Computed values

With HSE, we obtain for a neutral H interstitial in As₂InSr₂ (Cc, no. 9) (30 atoms per supercell) an electronic density of states near the Fermi level (within about 0.4 eV) of 0.135 states/eV per atom.